Calculated properties

Calculations on CuIn4P4Se (R3m, #160) with rMS-RPBEl yield a density of states within about 0.2 eV of the Fermi level of 0.327 states/eV per atom. Calculations on the barium gold oxide BaAuO2 (P6_3/mmc, #194) (+1.12% shear deformation between [0001] and [11-20]) with DFT-HSE06 yield a density of states within about 0.2 eV of the Fermi level of 1.413 states/eV per atom, an energy relative to the unstrained cell of 0.074 meV/atom and a shear stress of 0.089 GPa. Calculations on Zr3S4Te2 (P-3m1, #164) (at 3 GPa) with r2SCAN+rVV10 yield a density of states within about 0.2 eV of the Fermi level of 0.221 states/eV per atom. Calculations on the titanium rhodium germanide TiRh2Ge2 (I4/mmm, #139) (under biaxial strain of +3% in the (001) plane, other dimensions fixed) with DFT (LDA) yield a density of states within about 0.2 eV of the Fermi level of 0.736 states/eV per atom. With AM05, we obtain for the strontium nickel copper arsenide Sr2NiCuAs2 (P-6m2, #187) (lattice parameters set to Sr2NiCuP2 values) a density of states within about 0.2 eV of the Fermi level of 0.343 states/eV per atom. Calculations on the Pt-Pd-In compound PtPdIn (C2/m, #12) with optB88-vdW yield a density of states within about 0.2 eV of the Fermi level of 0.323 states/eV per atom. Calculations on the hafnium tungsten zirconium carbide HfWZr2C4 (Pmmm, #47) (lattice parameters set to HfWTi2C4 values) with r2SCAN+SOC yield a density of states within about 0.2 eV of the Fermi level of 0.283 states/eV per atom. Calculations on the hafnium vanadium gallium carbide HfV3Ga2C2 (P3m1, #156) with DFT (LDA) yield a density of states within about 0.2 eV of the Fermi level of 0.535 states/eV per atom.